DFT results

- TaRe2Al [Fm-3m], spin-orbit: if heavy: the Boltzmann equation for a metal (r2SCAN, scaled by Ziman's formula, with PBEsol's spin-orbit correction) phonon-limited resistivity at 77 K by Ziman's formula in r2SCAN, with any correction for spin-orbit coupling 2.52 μΩ cm
- Ti4Be5Si3 [Pmn21]: DFT (r2SCAN) volume 12 Å³/atom
- Be9O6N2 [P6_3/mmc]: DFT-PBEsol volume 7 Å³/atom
- calcium molybdate (CaMoO4) [I4_1/amd]: HSE06, of the electrons alone, at long wavelengths birefringence 0.076, refractive index 1.748 [experiment: CaMoO4 (powellite, I41/a): size of the birefringence = 0.011 (at 589 nm); CaMoO4 (powellite, tetragonal, I41/a): refractive index = 1.974 (at 589 nm)]
- Sn2SbS2I3 [Cmc2_1]: r2SCAN+rVV10 formation energy -0.4 eV/atom
- Ti3NbC3N [Pm-3m]: DFT (r2SCAN) density 5.78 g/cm³, cohesive energy 7.17 eV/atom, states at Fermi level 0.306 per eV per atom
- LiBaTe2 [P4/nmm]: r2SCAN+rVV10 magnetic moment 0.0 μB/atom
- bismuth sulfide (Bi2S3) [Pnma], carriers: holes, per-atom: 0.1: DFT (r2SCAN) superconducting temperature with 0.1 holes per atom in r2SCAN 3.9 K, superconducting temperature by anisotropic theory with 0.1 holes per atom in r2SCAN 4.5 K, electron-phonon coupling λ with 0.1 holes per atom in r2SCAN 0.72, logarithmic mean energy of the phonons that couple with 0.1 holes per atom in r2SCAN 10.1 meV